Simulation summary

C3H5Cl3MnN2 (C2/c) | r²SCAN+rVV10 shifted to the HSE06 gap | refractive index along the b axis at 589 nm: 1.69 | refractive index n in the crystallographic c direction at λ = 589 nm: 1.76 | refractive index along a* (λ = 589 nm): 1.79
Na3SbO4 (#13) | r²SCAN shifted to the HSE06 gap | index of refraction along a at a wavelength of 589 nm: 1.72 | refractive index along the b axis at 589 nm: 1.76 | index of refraction at 589 nm for light polarized perpendicular to the ab-plane: 1.78
CaBiO(PO4) (#2) | r²SCAN shifted to the HSE06 gap + SOC | principal index of refraction at λ = 589 nm with vibration direction 31° from c: 1.91 | refractive index at 589 nm for light polarized at 46° to a: 1.93 | 589 nm refractive index along an indicatrix axis inclined at 46° to b: 1.96
AcBiOSe2 (#129) | r²SCAN shifted to the HSE06 gap + SOC | real part of the refractive index at 589 nm with the electric field perpendicular to c: 3.07 | refractive index n in the crystallographic c direction at λ = 589 nm: 3.12
CsCdPuTe3 (#63) | r²SCAN+rVV10 shifted to the HSE06 gap | index of refraction along a at a wavelength of 589 nm: 2.80 | refractive index along the b axis at 589 nm: 2.46 | refractive index n in the crystallographic c direction at λ = 589 nm: 2.76
K2CeCu2S4 (#12) | r²SCAN shifted to the HSE06 gap | index of refraction at 589 nm for light polarized perpendicular to the ab-plane: 2.43 | refractive index along the b axis at 589 nm: 2.79 | index of refraction along a at a wavelength of 589 nm: 3.77
C11H17N5O (#2) | r²SCAN+rVV10 shifted to the HSE06 gap | 589 nm refractive index along an indicatrix axis inclined at 41° to b: 1.60 | refractive index (589 nm, nearly ⊥ ab plane): 1.66 | refractive index at 589 nm for light polarized at 40° to a: 1.71
Na5P3O10 (C2/c) | r²SCAN shifted to the HSE06 gap | principal index of refraction at λ = 589 nm with vibration direction 22° from c: 1.50 | refractive index along the b axis at 589 nm: 1.51 | refractive index at 589 nm for light polarized at 15° to a: 1.52 [experiment: Na5P3O10 (α): refractive index 1.504 (at 589 nm, greatest principal value)]
C11H16O5 (#2) | r²SCAN+rVV10 shifted to the HSE06 gap | 589 nm refractive index along an indicatrix axis inclined at 44° to b: 1.56 | principal index of refraction at λ = 589 nm with vibration direction 39° from c: 1.61 | refractive index at 589 nm for light polarized at 45° to a: 1.64
C6H10GdN3O11P2 (#15) | r²SCAN+rVV10 shifted to the HSE06 gap | refractive index along the b axis at 589 nm: 1.61 | principal index of refraction at λ = 589 nm with vibration direction 11° from c: 1.65 | refractive index at 589 nm for light polarized at 29° to a: 1.73
ScSe2Br2 (#2) | r²SCAN+rVV10 shifted to the HSE06 gap | refractive index at 589 nm for light polarized at 10° to a: 2.75 | 589 nm refractive index along an indicatrix axis inclined at 24° to b: 3.02 | principal index of refraction at λ = 589 nm with vibration direction 18° from c: 3.58
Mg4SnS6 (#9) | r²SCAN shifted to the HSE06 gap | refractive index at 589 nm for light polarized at 21° to a: 2.19 | refractive index along the b axis at 589 nm: 2.20 | principal index of refraction at λ = 589 nm with vibration direction 38° from c: 2.30
Gd2OSe2 (Pnma) | r²SCAN shifted to the HSE06 gap | index of refraction along a at a wavelength of 589 nm: 2.53 | refractive index along the b axis at 589 nm: 2.73 | refractive index n in the crystallographic c direction at λ = 589 nm: 2.75
Ag2PbSiS4 (#23) | r²SCAN shifted to the HSE06 gap | index of refraction along a at a wavelength of 589 nm: 2.95 | refractive index along the b axis at 589 nm: 2.90 | refractive index n in the crystallographic c direction at λ = 589 nm: 3.10
LiGa2SbO6 (#15) | r²SCAN shifted to the HSE06 gap | refractive index along the b axis at 589 nm: 1.86 | refractive index at 589 nm for light polarized at 23° to a: 1.86 | principal index of refraction at λ = 589 nm with vibration direction 31° from c: 1.89
RbF3 (#19) | r²SCAN shifted to the HSE06 gap | index of refraction along a at a wavelength of 589 nm: 1.89 | refractive index along the b axis at 589 nm: 1.95 | refractive index n in the crystallographic c direction at λ = 589 nm: 1.53